DFT results

1. Zr4FeAg (No. 124): r²SCAN + spin-orbit coupling MAE/V -0.086 MJ/m³, MAE -0.065 meV per magnetic atom
2. La3AgN (No. 63): r²SCAN+rVV10 rigidity modulus 15.8 GPa, Young's modulus 43.3 GPa, Poisson ratio 0.37, density 6.93 g cm⁻³, bulk modulus 56.3 GPa, universal anisotropy factor AU 0.53
3. Fr2CaBr4 (No. 139): r²SCAN+rVV10 average QTAIM atomic volume of Fr 45.3 Å3, average QTAIM atomic volume of Ca 13.2 Å3, average QTAIM atomic volume of Br 42.8 Å3
4. Zr3MnRh2 (No. 123): r²SCAN Vzz(Mn) 1.70 ×10²¹ V/m², asymmetry parameter η of the Mn EFG tensor 0.00, unsigned quadrupole coupling constant (QCC) of Mn 13.5 MHz, highest zero-field quadrupole resonance frequency of the Mn nuclei 4.06 MHz, Vzz(Rh) -3.08 ×10²¹ V/m², asymmetry parameter η of the Rh EFG tensor 0.00